Computed values

- delafossite silver indium oxide, Rh_In, 1 in 7: HISS calculated largest gap near EF 2.571 eV, calculated energy separation between the highest filled and lowest empty states 2.571 eV; vs experimental value: undoped AgInO2 (α, delafossite, R-3m): band gap 1.9 eV